Simulation summary

With r²SCAN, we obtain for a Ta-on-Ti substitution in WTiC2 in Pmm2 (site fraction 1/8) a DOS near E_F (about ±0.4 eV) of 0.639 states/eV per atom.

Calculations on a Mg-on-Ga substitution in chromium gallium carbide MAX phase (site fraction 1/8) with rMS-RPBEl yield a DOS near E_F (about ±0.4 eV) of 0.739 states/eV per atom.

With LDA, we obtain for Ni2Sn in P6_3/mmc a DOS near E_F (about ±0.4 eV) of 0.596 states/eV per atom.

Calculations on a neutral Cu monovacancy (site 1 of 4) in Cu9ZnGa2 in P4/mmm (48-site supercell) with HSE12s yield a DOS near E_F (about ±0.4 eV) of 0.209 states/eV per atom.